First-principles data

TM gives CrRh2Sn [I4/mmm, No. 139] a calculated band-gap energy of 0.00 eV.
DFT (PBEsol) gives CaF6Sn [P312, No. 149] (pressurized to 4 GPa) a lowest optical-branch frequency at the BZ center (negative for an imaginary mode) of 68.05 cm⁻¹, an ε_∞ (isotropic average) of 2.236, a polarization-averaged long-wavelength refractive index of 1.496 and an extraordinary minus ordinary refractive index of 0.024.
HSE06 hybrid DFT predicts that BaSbSi [P-6m2, No. 187] (lattice parameters set to BaGeSi values) has a N(E) within ~0.2 eV of E_F of 0.482 states/eV per atom.
HSE06 hybrid DFT gives Al2CaMgPt2 [P-3m1, No. 164] a N(E) within ~0.2 eV of E_F of 0.317 states/eV per atom.
AM05 gives tritin tetranitride [R-3m, No. 166] a lowest optical-branch frequency at the BZ center (negative for an imaginary mode) of -72.28 cm⁻¹.
PET-OMat-S (machine-learned potential) predicts that FeAlGe [P4/nmm] (+6.75% shear strain between [110] and [001]) has a lowest optical-branch frequency at the BZ center (negative for an imaginary mode) of 150.2 cm⁻¹.
DFT (PBEsol) predicts that Al7P2Sb5 [R3m] has an elastic stiffness constant C33 of 118.7 GPa, an elastic stiffness constant C44 of 27.85 GPa, a Hill-averaged Poisson ratio of 0.274, an estimated Vickers hardness (empirical correlation) of 4.805 GPa, a longitudinal acoustic velocity (polycrystalline average) of 5.153 km/s and an aggregate shear-wave velocity V_S of 2.877 km/s.
DFT-LDA predicts that rutile ZnF2 [P42/mnm] has a calculated smallest direct gap of 3.347 eV. When it is measured, the band gap is 7.0 eV.